Calculated properties

RhCl(CO)₂ + CH₃OH → RhH(CH₃O)Cl(CO)₂ (gas phase, oxidative addition) was studied in ωB97X-D3(BJ), where its product O-H distance for the bond that was broken equals 2.71 Å, its O-H Mayer BO (cleaved bond, product) equals 0.03, its r_Rh–O (new bond, product geometry) equals 1.93 Å, its MBO(Rh–O) for the new bond in the product equals 0.75, its r_Rh–H (new bond, product geometry) equals 1.50 Å and its MBO(Rh–H) for the new bond in the product equals 0.93.
Within ωB97X-D3(BJ), the reactant complex of the gas-phase oxidative addition Ir(EtCp) + H2O → IrH(EtCp)(OH) (triplet multiplicity) is found to have a d(O–H) for the bond broken by the reaction of 0.97 Å, an O–H Mayer BO (bond cleaved in the reaction) of 0.96, a distance between the Ir and O atoms that become bonded in the reaction of 2.19 Å, a MBO(Ir–O) for the bond formed during the reaction of 0.31, a distance between the Ir and H atoms that become bonded in the reaction of 2.64 Å and a MBO(Ir–H) for the bond formed during the reaction of 0.00.